r²SCAN+D4 gives CsRbHOCl (010) in Cm (10.8 Å thin film) a conduction band minimum below the vacuum level of 1.44 eV.
mBEEF gives a (110)-cut slab of MgSbSe₂Br (thickness ≈ 11 Å, indices referred to the ordered cell, I substituted for the outermost Br) a conduction band minimum below the vacuum level of 4.33 eV.
mTASK predicts that an ultrathin sheet of Mo₂SSe₂Te in Cm (thickness of 2 layers) (remark: doubtful) has a conduction band minimum below the vacuum level of 3.67 eV.
r²SCAN predicts that MgTl₂Cl₄ (100) in C2/m (11.6 Å thin film) has a conduction band minimum below the vacuum level of 2.89 eV.
HISS+SOC gives YTaN₂O (100) in Pnma (5.7 Å thin film) a conduction band minimum below the vacuum level of 2.09 eV.
HSE gives Lu₂TlF₇ (100) in Cmmm (3.4 Å thin film) a conduction band minimum below the vacuum level of 2.86 eV.
GGA-PBEsol predicts that ZrTaN₃ (001) in Pnma (12.0 Å thin film) has a conduction band minimum below the vacuum level of 4.74 eV.
r²SCAN gives the (001) surface of SiGe in P4122 (6.9 Å film, hydrogen-capped) a conduction band minimum below the vacuum level of 3.44 eV.